Task: estimate the r2SCAN+rVV10 result for an S atom (bonded to H and C, and to Al of the surface) of intact adsorbed EtSH on clean a-Al₂O₃ slab (surface concentration Γ = 0.90 nm⁻²) (remark: one small patch, and a learned potential made the glass; at best metastable, as a reacted form is lower).
Answer: d_S-H 1.35 Å, d_S-C 1.84 Å, S–Al(surf) bond length 2.43 Å and height above the topmost non-hydrogen atom of the adsorbate-free surface 2.0 Å